Formula & Symmetry & Theory & Result \\
\hline
Co$_{3}$NiSiSn & No. 156 & SevenNet-0 (machine-learned potential) & C11 254.2 GPa; C12 217.8 GPa; C13 132.0 GPa; C33 235.3 GPa; C44 35.60 GPa \\
Al$_{2}$SbCl & No. 166 & PET-OMat-S (machine-learned potential) & C11 50.83 GPa; C12 42.12 GPa; C13 20.13 GPa; C33 43.13 GPa; C44 -6.47 GPa \\
InAuPdSn & No. 216 & PET-OMat-S (machine-learned potential) & C11 55.52 GPa; C12 94.36 GPa; C44 9.42 GPa \\
PbMgSeTe & No. 156 & MACE-MPA-0 (machine-learned potential) & C11 46.86 GPa; C12 22.57 GPa; C13 11.16 GPa; C33 31.43 GPa; C44 -0.31 GPa \\